With vdW-DF3-opt1, we obtain for CaB2SiS6 (P1) an electron effective mass of 0.46 mₑ.
Calculations on CdZn3SiO6 (R3m) with HSE06 yield an electron effective mass of 0.28 mₑ.